First-principles data

ScGa5As (scandium gallium arsenide) (space group P21/c) by r²SCAN → volume 20.0 Å³ per atom